Computed values

Q: What does MACE-MPA-0 (machine-learned potential) give for InAlSb2 (R3m) (+0.75% biaxial strain in the (0001) plane) (remark: without LO-TO splitting)?
A: The highest phonon wavenumber at q = 0 (without LO–TO splitting) is 287 cm^-1.